{"formula": "hexagonal Gd2O3", "sg": "P-3m1", "case": "(11-20) surface, 3.7 Å film", "xc": "GGA-PBEsol", "electron affinity [eV]": 1.89, "experiment": "Gd2O3 (Ia-3): electron affinity = 2.5 eV"}